Computed values

rhombohedral Au3WSbTe3 (space group R3m, No. 160) | r²SCAN+rVV10 | heat of formation: 0.08 eV atom⁻¹
tetragonal NaSr2Co8Al8 (space group P4/mmm, No. 123) | DFT-r2SCAN | B0: 43 GPa